Compound & Symmetry & System & Theory & Remark & Result \\
\hline
the reaction SiHF2* → SiF2* + H* on Si-terminated C49-TiSi2(021) (axes a < c < b) & - & - & RPBE//rev-vdW-DF2 & the barrier may be too low, as DFT didn't follow the whole path & forward barrier E$_a$,fwd, referenced to the adsorbed reactant 0.56 eV \\
Al$_5$Mo & R$\bar{3}$c, rhombohedral & molybdenum antisite on the aluminum site (Mo$_{Al}$), 12c sublattice of Al & PBEsol + defect scattering theory & not checked against measurements & direction-averaged residual resistivity per atomic percent in the dilute limit 52.9 μΩ cm per at.% \\
Y_Hf at the 180° domain wall on (010) in polar orthorhombic Hf$_{0.5}$Zr$_{0.5}$O$_2$ (space group Pca2_1) & - & with the tetragonal pattern kept and the polar layers in register, cations ordered in planes that alternate along c, at +1% biaxial strain across the polar axis, charge -1, defect at (0, 0, 0) of the non-polar parent's cell, one defect per 53 Å² of wall, wall moving with oxygen staying in its cation tetrahedron & r2SCAN+rVV10 & not checked against measurements & activation energy for motion of an equal area of pristine domain wall 0.187 eV \\
cubic diamond (C) & - & substitutional fluorine dopant (F$_{C}$) & DFT (r2SCAN) & - & Bader charge on F for defect charge state q = 0 -0.66 e; Bader charge on F for defect charge state q = -1 -0.66 e \\
Ru vacancy on the Ru/Si-terminated (110) surface of CsCl-type RuSi & - & unreconstructed & RPBE + transition-state theory with r2SCAN vibrations & the same calculation in r2SCAN missed its lab check on pure metals' adatoms & log10[D$_d$ (cm²/s)] across [001] at T = 300 °C -26.7; log10 of the surface mass-transport diffusivity δD (cm³/s) at 100 °C across [001], stoichiometric crystal -52.4; log10 of the surface mass-transport diffusivity δD (cm³/s) at 300 °C across [001], stoichiometric crystal -37.2; log10 of the surface mass-transport diffusivity δD (cm³/s) at 400 °C across [001], stoichiometric crystal -33.0 \\
a free-standing (111) film of 8 cation layers cut from monoclinic (P21/c) Hf0.5Zr0.5O2 & - & Hf and Zr in alternate planes, in-plane lattice relaxed, with areas as cut, bare & r2SCAN+rVV10 & the same calculation in HSE06 missed its lab check; the k-mesh can miss a band edge & IE from the bulk valence band edge (higher-E$_{vac}$ face) 7.32 eV; ionization energy from the bulk VBM at the surface with the lower vacuum level 7.28 eV \\
SiO2 on relaxed Si0.75Ge0.25(001) & - & Ge atom (bonded to 1 H at 1.52 Å and 3 Si at 2.41 to 2.42 Å; 0.6 Å into the Si0.75Ge0.25 from the interface) in a stack & HSE06 ΔSCF & atoms' shifts narrowly missed their lab check; one small model of the interface; the alloy is an ordered stand-in & Ge 2p XPS peak shift toward higher binding energy from the average position inside the Si$_{0.75}$Ge$_{0.25}$ 0.20 eV \\
Ru(CH$_2$CCH$_2$)/Ru(0001) & - & - & RPBE//rev-vdW-DF2 & the same calculation in rev-vdW-DF2 missed its lab check & reaction energy of formation from solid ruthenium, gaseous CH$_4$ and gaseous H$_2$ 4.71 eV \\